Computed values

monoclinic BaAgCuBr5 in C2/c by r2SCAN+U+rVV10 => nearest neighbours (Cu–Br) 2.41 Å, nearest neighbours (Ag–Br) 2.57 Å, nearest neighbours (Ba–Br) 3.28 Å
trigonal SrRhNpO6 in P-31c by r²SCAN => nearest neighbours (Rh–O) 2.02 Å, nearest neighbours (Np–O) 2.03 Å, nearest neighbours (Sr–O) 2.50 Å